[r²SCAN] Al4CoNi2Pt in #99: net magnetic moment = 0.07 μB/atom